| Formula | Case | Functional | Remark | Shortest bond length Mo-Mo [Å] | Longest bond length Mo-Mo [Å] | Bond length Mo-O (to the adsorbate) [Å] | Bond length Mo-Cu (to the adsorbate) [Å] |
|---|---|---|---|---|---|---|---|
| clean Mo(110) surface | surface Mo atom (bonded to 10 Mo, and to O and Cu of the adsorbate; 0.1 Å above the adsorbate-free surface's top heavy atom) beside the adsorbed product of the step Cu(acac)2 → Cu(acac)* + acac*, surface concentration Γ = 0.89 nm⁻² | r2SCAN+rVV10 | the product may have lower forms | 2.69 | 3.25 | 2.08 | 2.61 |